Crystal; Case; Method; Remark; Result
Si(111) with one H bonded to every outermost Si atom; etch step (*Si)SiH(OH)2 + H2O(g) → *SiH + SiH(OH)3(g) (H2O breaking the last Si-Si back bond), 1.15 nm² cell; RPBE//r2SCAN+rVV10; not checked against measurements; "binding energy of the reactant on the surface before reaction (negative if bound) -0.13 eV; energy change of reaction, separated reactants to products after desorption -1.04 eV; energy change from the separated reactants to the products as adsorbed, desorption not included -0.93 eV; energy change on desorption of the gaseous product -0.12 eV"
amorphous SiO2 with a surface Si-CH3 density of 4.1 nm⁻²; etch step (*O)3Si(CH3) + HCl(g) → (*O)3SiCl + CH4(g) (HCl replacing CH3), at the Si that starts bonded to O at 1.62, O at 1.64, O at 1.67 and C at 1.85 Å, whose 1.85 Å bond breaks, 1.45 nm² cell; r2SCAN+rVV10; "not checked against measurements; one patch of a glass that a learned potential made; one site of one small amorphous model"; initial-state adsorption energy Ead (negative for binding) -0.32 eV